formula  space group  method  remark  result
Zr3TiO8  No. 42  r2SCAN  without LO-TO splitting  highest phonon wavenumber at q = 0 (without LO–TO splitting) 749 cm^-1
Cd5Zr2S4Cl10  No. 164  HSE06+D3  -  formation energy per atom -1.42 eV per atom